{"compound": "hydroxylated α-Al2O3(0001) (15.3 bridging OH/nm²)", "system": "C atom (in C2F3O2; bonded to 2 O and C) of the adsorbed product of the step OH* + CF3COOH → O2CCF3* + H2O, coverage 0.73 per nm²", "method": "r2SCAN ΔSCF on r2SCAN+rVV10 geometries", "remark": "not checked against measurements; the product may have lower forms; less sure, as electrons probably drifted into a level that the hole pulls down", "C 1s binding energy shift relative to C bonded to 2 O and C in gas-phase CF3COOH [eV]": -3.00, "final-state contribution to the C 1s core-level shift relative to C bonded to 2 O and C in gas-phase CF3COOH [eV]": -1.60}
{"compound": "alpha-quartz SiO2", "system": "C-Cu pair (C_Si–Cu_i), charge +1, atom: C with 4 O at 1.36 to 1.45 Å, part of the defect", "method": "r2SCAN ΔSCF", "remark": "such values missed their lab check", "C 1s core-level binding energy shift relative to substitutional C on the Si site in charge state 0 [eV]": 1.03, "initial-state C 1s binding-energy shift with respect to the C_Si defect with charge 0 [eV]": 1.20, "C 1s XPS shift due to final-state effects (referenced to carbon substituting for silicon in the 0 charge state) [eV]": -0.17}
{"compound": "pristine Mo(110)", "system": "C atom (bonded to 3 F and C; C-F 1.34 to 1.36 Å, C-C 1.51 Å) of intact adsorbed hexafluoroacetylacetone (enol), coverage 0.89 per nm²", "method": "RPBE ΔSCF on r2SCAN+rVV10 geometries", "remark": "not checked against measurements", "core-level C 1s binding-energy shift (relative to C bonded to 3 F and C in gaseous Hhfac, 1.32, 1.34, 1.35 and 1.54 Å from its heavy neighbours, after adding the adsorbate-free surface's work function) [eV]": -2.57}
{"compound": "hydroxylated monoclinic HfO2(-111), with 2.3 terminal OH and 2.3 bridging OH per nm²", "system": "C atom (in C5H7O2; bonded to O and 2 C; one of 2 alike) of reacted acetylacetone (enol) (split into C5H7O2 (on Hf) and H (on O)), coverage 0.76 per nm²", "method": "PBEsol ΔSCF on r2SCAN+rVV10 geometries", "remark": "not checked against measurements; other products may be lower; less sure, as electrons probably drifted into a level that the hole pulls down", "C 1s core-level shift relative to C bonded to O and 2 C in gas-phase Hacac (heavy-atom neighbors at 1.31, 1.38 and 1.49 Å) [eV]": -0.69}
{"compound": "(2×2)-O/Ru(0001) (0.25 ML, hcp hollow)", "system": "C atom (bonded to 2 H and 2 C; one of 2 alike) of intact adsorbed 3-hexyne, coverage 0.99 per nm²", "method": "PBEsol ΔSCF on r2SCAN+rVV10 geometries", "remark": "not checked against measurements", "core-level C 1s binding-energy shift (relative to C bonded to 2 H and 2 C in gaseous hexyne, after adding the adsorbate-free surface's work function) [eV]": -1.31}
{"compound": "bare Si(100), with buckled dimers (p(2×2))", "system": "C atom (in C2H6Al; bonded to 3 H and Al; one of 2 alike) of reacted AlMe3 (split into C2H6Al (on Si) and CH3 (on Si)), coverage 0.85 per nm²", "method": "r2SCAN ΔSCF on r2SCAN+rVV10 geometries", "remark": "not checked against measurements; other products may be lower", "ΔBE(C 1s) vs. C bonded to 3 H and Al in AlMe3(g) [eV]": -1.39, "initial-state C 1s binding-energy shift vs. C bound to 3 H and Al in gas-phase trimethylaluminum [eV]": 0.32, "final-state (screening) part of the C 1s shift (relative to C bonded to 3 H and Al in gaseous AlMe3) [eV]": -1.71}
{"compound": "clean RuAl(110)", "system": "C atom (bonded to O and Mo; one of 3 alike) of intact adsorbed Mo(CO)6, coverage 1.00 per nm²", "method": "RPBE ΔSCF on r2SCAN+rVV10 geometries", "remark": "not checked against measurements; at best metastable, as a reacted form is lower", "C 1s core-level shift (work function of the adsorbate-free surface added) with respect to C bound to O and Mo in gaseous molybdenum hexacarbonyl [eV]": -2.74}